Calculated properties

r²SCAN with HSE06 band edges run on cubic Dy2O3, native Dy interstitial (remark: 4f levels left out) finished: (3+/2+) CTL above the VBM = 3.91 eV, (3+/2+) CTL below the CBM = 1.57 eV, (2+/+) CTL above the VBM = 4.56 eV, (2+/+) CTL below the CBM = 0.92 eV, (+/0) CTL above the VBM = 4.64 eV, donor ionization energy (+/0) = 0.84 eV
r²SCAN with HSE06 band edges run on beta-Ga2Se3 (Cc), interstitial Ga finished: (3+/+) CTL above the VBM = 0.99 eV, (3+/+) CTL below the CBM = 1.12 eV, (+/0) CTL above the VBM = 1.87 eV, donor ionization energy (+/0) = 0.24 eV, acceptor ionization energy (0/-) = 1.98 eV, (0/-) CTL below the CBM = 0.13 eV
HSE06 run on tetragonal MgCd4S5 (I-4, No. 82), S antisite on the Cd site finished: (2+/+) CTL above the VBM = 0.19 eV, (2+/+) CTL below the CBM = 2.39 eV, (+/0) CTL above the VBM = 0.82 eV, donor ionization energy (+/0) = 1.77 eV, acceptor ionization energy (0/-) = 1.86 eV, (0/-) CTL below the CBM = 0.73 eV
r²SCAN with HSE06 band edges run on half-Heusler ZrNiSn, Sn vacancy (remark: further charges may be stable) finished: (2+/+) CTL above the VBM = 0.16 eV, (2+/+) CTL below the CBM = 0.42 eV, (+/0) CTL above the VBM = 0.28 eV, donor ionization energy (+/0) = 0.30 eV
r²SCAN+rVV10 with HSE06 band edges run on orthorhombic BaLaAuSeS2 (Cmcm, No. 63), S-site F (remark: further charges may be stable) finished: (+/-) CTL above the VBM = 1.46 eV, (+/-) CTL below the CBM = 0.97 eV
PBE0 run on theta-Al2O3, pair made of Al-site Hf and an Al vacancy finished: (+/0) CTL above the VBM = 1.30 eV, acceptor ionization energy (0/-) = 1.73 eV, (-/2-) CTL above the VBM = 2.34 eV
HSE06 run on α-CaF2, pair made of a F vacancy and H at an interstitial site (remark: the atom fills the vacancy; at or just beyond a band edge in HSE06) finished: (0/2-) CTL above the VBM = 9.46 eV, (0/2-) CTL below the CBM = -0.01 eV
HSE06 run on C-type Y2O3, pair made of O-site F and O-site N finished: (3+/+) CTL above the VBM = 1.49 eV, (3+/+) CTL below the CBM = 4.16 eV, (+/0) CTL above the VBM = 2.12 eV, donor ionization energy (+/0) = 3.54 eV, (0/2-) CTL above the VBM = 5.36 eV, (0/2-) CTL below the CBM = 0.30 eV
r2SCAN run on wurtzite AlN (P6_3mc, No. 186), pair made of N-site S and Al-site Ti (remark: at or just beyond a band edge in HSE06) finished: acceptor ionization energy (0/-) = 5.12 eV
HSE06 run on monoclinic Cu2HgSiTe3S (Cm, No. 8), Si-site P finished: (+/0) CTL above the VBM = 0.78 eV, donor ionization energy (+/0) = 0.01 eV
HSE06 run on monoclinic TiAs2O7 (C2/c, No. 15), native As interstitial finished: (5+/3+) CTL above the VBM = 1.45 eV, (5+/3+) CTL below the CBM = 3.13 eV, (3+/+) CTL above the VBM = 3.02 eV, (3+/+) CTL below the CBM = 1.56 eV
r²SCAN+rVV10 with HSE06 band edges run on trigonal ScSiTe3 (P-31m, No. 162), H at an interstitial site finished: (+/-) CTL above the VBM = 0.68 eV, (+/-) CTL below the CBM = 0.56 eV
r²SCAN+rVV10 with HSE06 band edges run on rhombohedral CdZnSe2 (R3m, No. 160), Se vacancy, site 3a at 0 0 0.62 finished: (2+/0) CTL above the VBM = 0.44 eV, (2+/0) CTL below the CBM = 1.29 eV
r²SCAN with HSE06 band edges run on tetragonal Mg2CdZnO4 (I-42m, No. 121), Mg-site Li (remark: further charges may be stable) finished: acceptor ionization energy (0/-) = 1.06 eV, (0/-) CTL below the CBM = 1.93 eV
r2SCAN run on 4H-SiC (P6_3mc, No. 186), pair made of C-site F and Si-site P finished: (3+/2+) CTL above the VBM = -0.06 eV, (2+/+) CTL above the VBM = 1.55 eV, (+/0) CTL above the VBM = 2.10 eV
r2SCAN run on monoclinic InGaZnO4 (P2/m, No. 10), pair made of H at an interstitial site and H at an interstitial site, an ordered alloy (remark: at or just beyond a band edge in HSE06) finished: (2+/0) CTL above the VBM = 2.01 eV